First-principles data

## cubic ordered AlSb0.125As0.875 in F-43m
r2SCAN results
Al 3p orbital occupancy per atom: 1.7
Sb 5s orbital occupancy per atom: 1.4
occupied Sb 5s band center relative to the valence band maximum: -9.09 eV
Sb 5p orbital occupancy per atom: 3.7
occupied Sb 5p band center relative to the valence band maximum: -2.12 eV
As 4s orbital occupancy per atom: 1.4

## tetragonal Ag2Au9In in P4/mmm
r2SCAN results
Ag 4d orbital occupancy per atom: 9.9
barycentre of the filled part of the Ag 4d band referenced to the Fermi energy: -4.57 eV
Au 5d orbital occupancy per atom: 9.7
barycentre of the filled part of the Au 5d band referenced to the Fermi energy: -4.49 eV
In 5s orbital occupancy per atom: 1.4
barycentre of the filled part of the In 5s band referenced to the Fermi energy: -6.23 eV

## monoclinic CeMn2I8 in C2/m
r²SCAN+U+rVV10 results
Ce 5d orbital occupancy per atom: 2.1
Ce 4f orbital occupancy per atom: 1.1
occupied Ce 4f band center relative to the valence band maximum: -0.69 eV
Mn 3d orbital occupancy per atom: 5.3
occupied Mn 3d band center relative to the valence band maximum: -3.84 eV
I 5p orbital occupancy per atom: 5.3

## monoclinic Gd(NO3)(OH)2 in P21
r²SCAN+rVV10 results
H 1s orbital occupancy per atom: 0.3
occupied H 1s band center relative to the valence band maximum: -4.94 eV
O 2p orbital occupancy per atom: 4.7
occupied O 2p band center relative to the valence band maximum: -2.56 eV

## monoclinic RbAgLaBr5 in C2/c
r²SCAN+rVV10 results
Rb 4p orbital occupancy per atom: 6.0
occupied Rb 4p band center relative to the valence band maximum: -9.58 eV
Ag 4d orbital occupancy per atom: 9.9
occupied Ag 4d band center relative to the valence band maximum: -1.77 eV
La 5d orbital occupancy per atom: 1.6
La 4f orbital occupancy per atom: 0.2

## CaMg3Ni8 in R3m
r2SCAN results
Ni 3d orbital occupancy per atom: 9.0
barycentre of the filled part of the Ni 3d band referenced to the Fermi energy: -1.85 eV

## orthorhombic iodyl disulfate in Pna21
r²SCAN+rVV10 results
S 3p orbital occupancy per atom: 1.3
occupied S 3p band center relative to the valence band maximum: -6.18 eV
I 5p orbital occupancy per atom: 2.2
occupied I 5p band center relative to the valence band maximum: -5.09 eV
O 2p orbital occupancy per atom: 4.8
occupied O 2p band center relative to the valence band maximum: -2.58 eV

## K4Ba2SnP4 in Cc
r²SCAN+rVV10 results
K 3p orbital occupancy per atom: 6.0
occupied K 3p band center relative to the valence band maximum: -14.27 eV
Ba 5p orbital occupancy per atom: 6.0
occupied Ba 5p band center relative to the valence band maximum: -12.99 eV
Sn 5s orbital occupancy per atom: 1.3
occupied Sn 5s band center relative to the valence band maximum: -7.57 eV

## orthorhombic Y6Cu5Zn in Cmmm
r2SCAN results
Y 4d orbital occupancy per atom: 2.3
barycentre of the filled part of the Y 4d band referenced to the Fermi energy: -1.95 eV
Cu 3d orbital occupancy per atom: 9.7
barycentre of the filled part of the Cu 3d band referenced to the Fermi energy: -3.15 eV
Zn 3d orbital occupancy per atom: 9.9
barycentre of the filled part of the Zn 3d band referenced to the Fermi energy: -7.30 eV

## hexagonal LaMg3Zn3 in P63/m
r2SCAN results
La 5d orbital occupancy per atom: 3.4
barycentre of the filled part of the La 5d band referenced to the Fermi energy: -2.13 eV
La 4f orbital occupancy per atom: 0.2
barycentre of the filled part of the La 4f band referenced to the Fermi energy: -1.29 eV
Zn 3d orbital occupancy per atom: 10
barycentre of the filled part of the Zn 3d band referenced to the Fermi energy: -7.54 eV

## CaCoP in P213
r2SCAN results
Co 3d orbital occupancy per atom: 8.2
barycentre of the filled part of the Co 3d band referenced to the Fermi energy: -1.51 eV
P 3p orbital occupancy per atom: 4.2
barycentre of the filled part of the P 3p band referenced to the Fermi energy: -3.96 eV

## orthorhombic SrCaCuGeSi2 in Fmmm
r2SCAN results
Cu 3d orbital occupancy per atom: 9.8
barycentre of the filled part of the Cu 3d band referenced to the Fermi energy: -3.45 eV
Ge 4s orbital occupancy per atom: 1.5
barycentre of the filled part of the Ge 4s band referenced to the Fermi energy: -8.94 eV
Ge 4p orbital occupancy per atom: 3.5
barycentre of the filled part of the Ge 4p band referenced to the Fermi energy: -2.83 eV

## orthorhombic IrZnIn in Pmmm
r2SCAN results
Ir 5d orbital occupancy per atom: 8.3
barycentre of the filled part of the Ir 5d band referenced to the Fermi energy: -2.87 eV
Zn 3d orbital occupancy per atom: 10
barycentre of the filled part of the Zn 3d band referenced to the Fermi energy: -7.36 eV
In 5s orbital occupancy per atom: 1.2
barycentre of the filled part of the In 5s band referenced to the Fermi energy: -6.61 eV

## tetragonal CaNiIn5 in P4/mmm
r2SCAN results
Ni 3d orbital occupancy per atom: 8.9
barycentre of the filled part of the Ni 3d band referenced to the Fermi energy: -1.92 eV
In 5s orbital occupancy per atom: 1.2
barycentre of the filled part of the In 5s band referenced to the Fermi energy: -5.55 eV
In 5p orbital occupancy per atom: 2.2
barycentre of the filled part of the In 5p band referenced to the Fermi energy: -3.18 eV

## tetragonal Ca3BN3 in P4/mmm
r2SCAN results
B 2p orbital occupancy per atom: 1.5
occupied B 2p band center relative to the valence band maximum: -5.21 eV
N 2p orbital occupancy per atom: 4.6
occupied N 2p band center relative to the valence band maximum: -3.19 eV

## triclinic C18H28CoN14O2S2 in P-1
r²SCAN+rVV10 results
N 2p orbital occupancy per atom: 3.1
occupied N 2p band center relative to the valence band maximum: -5.17 eV
H 1s orbital occupancy per atom: 0.6
occupied H 1s band center relative to the valence band maximum: -6.85 eV
S 3p orbital occupancy per atom: 4.4
occupied S 3p band center relative to the valence band maximum: -2.58 eV

## K4Mo3O7(O2)4·2H2O in P-1
r2SCAN results
H 1s orbital occupancy per atom: 0.3
occupied H 1s band center relative to the valence band maximum: -7.44 eV

## tetragonal Ca2NiPt3Ge4 in P-4m2
r2SCAN results
Ge 4p orbital occupancy per atom: 3.1
barycentre of the filled part of the Ge 4p band referenced to the Fermi energy: -3.80 eV

## orthorhombic Pd2PtAl2 in Cmc21
r2SCAN results
Pd 4d orbital occupancy per atom: 9.3
barycentre of the filled part of the Pd 4d band referenced to the Fermi energy: -3.63 eV
Pt 5d orbital occupancy per atom: 9.1
barycentre of the filled part of the Pt 5d band referenced to the Fermi energy: -3.82 eV
Al 3p orbital occupancy per atom: 2.1
barycentre of the filled part of the Al 3p band referenced to the Fermi energy: -4.24 eV

## orthorhombic GaGeAt in Cmcm
r²SCAN+rVV10 results
Ge 4p orbital occupancy per atom: 2.8
occupied Ge 4p band center relative to the valence band maximum: -3.51 eV
At 6p orbital occupancy per atom: 5.0
occupied At 6p band center relative to the valence band maximum: -3.39 eV

## triclinic Na3CoCl6 in P-1
r²SCAN+U results
Co 3d orbital occupancy per atom: 6.9
occupied Co 3d band center relative to the valence band maximum: -4.59 eV
Cl 3p orbital occupancy per atom: 5.6
occupied Cl 3p band center relative to the valence band maximum: -1.27 eV

## monoclinic Ta2NiGe in P21/m
r2SCAN results
Ta 5d orbital occupancy per atom: 4.1
barycentre of the filled part of the Ta 5d band referenced to the Fermi energy: -2.45 eV
Ni 3d orbital occupancy per atom: 8.7
barycentre of the filled part of the Ni 3d band referenced to the Fermi energy: -2.55 eV
Ge 4s orbital occupancy per atom: 1.3
barycentre of the filled part of the Ge 4s band referenced to the Fermi energy: -9.87 eV

## tetragonal CsInGe in P4/nmm
r2SCAN results
Cs 5p orbital occupancy per atom: 5.9
barycentre of the filled part of the Cs 5p band referenced to the Fermi energy: -10.15 eV
In 5s orbital occupancy per atom: 1.1
barycentre of the filled part of the In 5s band referenced to the Fermi energy: -5.36 eV
In 5p orbital occupancy per atom: 1.8
barycentre of the filled part of the In 5p band referenced to the Fermi energy: -3.84 eV

## rhombohedral Ca2NpIr3 in R-3m
r2SCAN results
Np 6d orbital occupancy per atom: 3.4
barycentre of the filled part of the Np 6d band referenced to the Fermi energy: -3.03 eV
Np 5f orbital occupancy per atom: 4.2
barycentre of the filled part of the Np 5f band referenced to the Fermi energy: -1.41 eV
Ir 5d orbital occupancy per atom: 8.0
barycentre of the filled part of the Ir 5d band referenced to the Fermi energy: -2.67 eV

## orthorhombic K2ZnSe2 in Ibam
r²SCAN+rVV10 results
K 3p orbital occupancy per atom: 6.0
occupied K 3p band center relative to the valence band maximum: -13.28 eV
Zn 3d orbital occupancy per atom: 10
occupied Zn 3d band center relative to the valence band maximum: -5.95 eV
Se 4p orbital occupancy per atom: 5.3
occupied Se 4p band center relative to the valence band maximum: -1.22 eV

## M-erbium tantalate
r2SCAN results
Er 5d orbital occupancy per atom: 1.1
occupied Er 5d band center relative to the valence band maximum: -2.97 eV
Ta 5d orbital occupancy per atom: 2.4
occupied Ta 5d band center relative to the valence band maximum: -3.50 eV
O 2p orbital occupancy per atom: 4.9
occupied O 2p band center relative to the valence band maximum: -2.21 eV

## hexagonal Ag8Cr3O12I2 in P63/m
r2SCAN results
O 2p orbital occupancy per atom: 4.8
occupied O 2p band center relative to the valence band maximum: -3.67 eV

## Zr3Cu4Ge4 in Immm
r2SCAN results
Zr 4d orbital occupancy per atom: 3.2
barycentre of the filled part of the Zr 4d band referenced to the Fermi energy: -2.71 eV
Cu 3d orbital occupancy per atom: 9.7
barycentre of the filled part of the Cu 3d band referenced to the Fermi energy: -4.03 eV
Ge 4s orbital occupancy per atom: 1.4
barycentre of the filled part of the Ge 4s band referenced to the Fermi energy: -9.86 eV

## Pt3Bi5Te in P2/m
r²SCAN+rVV10 results
Te 5s orbital occupancy per atom: 1.8
barycentre of the filled part of the Te 5s band referenced to the Fermi energy: -12.17 eV
Te 5p orbital occupancy per atom: 4.1
barycentre of the filled part of the Te 5p band referenced to the Fermi energy: -4.01 eV

## orthorhombic BaNiCrS3 in Cmcm
r2SCAN results
S 3p orbital occupancy per atom: 5.0
barycentre of the filled part of the S 3p band referenced to the Fermi energy: -4.15 eV

## orthorhombic NaLi2AsO4 in Pmn21
r2SCAN results
As 4s orbital occupancy per atom: 0.5
occupied As 4s band center relative to the valence band maximum: -7.38 eV
As 4p orbital occupancy per atom: 1.2
occupied As 4p band center relative to the valence band maximum: -3.90 eV
O 2p orbital occupancy per atom: 5.1
occupied O 2p band center relative to the valence band maximum: -1.60 eV

## monoclinic C5H4N2O5Pb in P21/c
r²SCAN+rVV10 results
Pb 6s orbital occupancy per atom: 1.9
occupied Pb 6s band center relative to the valence band maximum: -4.97 eV
Pb 6p orbital occupancy per atom: 0.9
occupied Pb 6p band center relative to the valence band maximum: -3.48 eV
C 2p orbital occupancy per atom: 2.3
occupied C 2p band center relative to the valence band maximum: -5.67 eV